Simulation summary

an Al vacancy near the interface of Si3N4 on the polar faces of Al0.25Ga0.75N, 3.2 Å into the Al0.25Ga0.75N from interface 1, the metal face, (0001), of Al0.25Ga0.75N against Si3N4, at a site bonded to 4 N by HISS (remark: one site in one model; a broken-symmetry spin state; the same calculation in HSE06 missed its lab check) → ε(+1/0) − E_VBM, Al0.25Ga0.75N 1.45 eV
N on O's site near the interface of Al2O3 on Al0.25Ga0.75N(0001), 2.9 Å into the amorphous Al2O3 from interface 2, the N face, (000-1), of Al0.25Ga0.75N against Al2O3, at a site bonded to 3 Al by HSE06 (remark: one site in one model; includes a wider rearrangement of the stack; not converged with the cell's size; its depth differs with its charge; this method missed its lab check) → ε(+3/+2) − E_VBM, Al0.25Ga0.75N 0.49 eV, thermodynamic transition level (+3/+2), energy below the conduction band edge of Al0.25Ga0.75N 3.23 eV, ε(+3/+2) − E_VBM, a-Al2O3 1.29 eV, (+3/+2) charge transition level below the CBM of amorphous Al2O3 4.15 eV
interstitial H near the interface of SiO2 on the polar faces of Al0.25Ga0.75N, 1.0 Å into the amorphous SiO2 from interface 1, the metal face, (0001), of Al0.25Ga0.75N against SiO2, bonded to 1 O at charge +1, bonded to 1 Ga at charge -1 by HISS (remark: one site in one model; a metastable level in HSE06; the H stays a proton, with its electrons on the stack's own atoms; the same calculation in HSE06 missed its lab check) → ε(+1/0) − E_VBM, Al0.25Ga0.75N 4.00 eV, ε(0/-1) − E_VBM, Al0.25Ga0.75N 2.49 eV